Computed values

near-interface P_Si defect on a Si DB site (three N neighbors) in the SiO2/Si3N4 stack, 2.0 Å deep in a-Si3N4, measured from interface 1
functional: HISS
remark: one site in one model; shallow levels aren't counted
stable charge with the Fermi level at the VBM of amorphous Si3N4: 1 e
stable charge with the Fermi level at the CBM of amorphous Si3N4: 0.00 e